Calculated properties

formula & symmetry & method & remark & formation energy per atom [eV atom⁻¹] \\
\hline
orthorhombic Sc2NiAs (scandium nickel arsenide) & Amm2, #38 & r2SCAN+rVV10 & doubtful: it includes the strain energy of another functional's geometry & -1.0 \\
orthorhombic Y2MnFe3Al4C2 & Fmmm, #69 & DFT-LDA & doubtful: it includes the strain energy of another functional's geometry & -0.4 \\
monoclinic CuSbTe & C2/c, #15 & r2SCAN meta-GGA & - & 0.0 \\
trigonal Ge3Sn2S5Se5 & P3m1, #156 & SOGGA & doubtful: it includes the strain energy of another functional's geometry & -0.3 \\
monoclinic Pd3AlGa2O6 (palladium aluminum gallium oxide) & C2/m, #12 & MS-B86bl & - & -1.4 \\
trigonal HfTa3Nb2C6 (hafnium tantalum niobium carbide) & P3m1, #156 & MACE-MPA-0 (machine-learned potential) & - & -0.7 \\
LiSrZrAu & F-43m & PET-MAD-S 1.6 (machine-learned potential) & - & -0.1 \\
monoclinic Ti3S4Se2 & Cm, #8 & r2SCAN meta-GGA & doubtful: it includes the strain energy of another functional's geometry & -1.5 \\
monoclinic MgCd3SeTe3 & Pm, #6 & DFT-LDA & doubtful: it includes the strain energy of another functional's geometry & -0.5 \\
orthorhombic Sn4SSe2Te & Pmm2, #25 & PET-OMat-S (machine-learned potential) & - & -0.4 \\
trigonal In4N3P & P3m1, #156 & MS1 & - & 0.2 \\
orthorhombic ordered In0.6Al0.4Sb & Imm2, #44 & r2SCAN meta-GGA & - & -0.2 \\
orthorhombic KHg2InSe4 (potassium mercury indium selenide) & I222, #23 & DFT (PBEsol) & - & -0.5 \\
La2AlTe & Cmcm & r2SCAN meta-GGA & - & -1.1 \\
FeNi2S4 & C2/m & optB86b-vdW & doubtful: it includes the strain energy of another functional's geometry & -0.5 \\
cubic WRhCu4 intermetallic & F-43m, #216 & PET-OMAD-S (machine-learned potential) & - & 0.1 \\
monoclinic CdHg3SSeTe2 & Cm, #8 & PET-OMAD-S (machine-learned potential) & - & -0.2 \\
tetragonal Ag2ZnZrTe4 (silver zinc zirconium telluride) & I-4, #82 & rev-vdW-DF2 & doubtful: it includes the strain energy of another functional's geometry & -0.3 \\
tetragonal CoCuAl intermetallic & P4/nmm, #129 & r2SCAN meta-GGA & - & -0.2 \\
orthorhombic Cd2Mg3S3Se2 & Imm2, #44 & r2SCAN+rVV10 & - & -1.3 \\
hexagonal Sc6RuP2 (scandium ruthenium phosphide) & P-62m, #189 & r2SCAN meta-GGA & - & -0.9 \\
ScZn3AlO6 & R3m & r2SCAN+D3(BJ)-ATM & - & -2.5 \\
AlB5P5As & Pm & r2SCAN+SOC & - & -0.3 \\
tetragonal Cd4SSe2Te & I-4, #82 & r2SCAN meta-GGA & - & -0.7 \\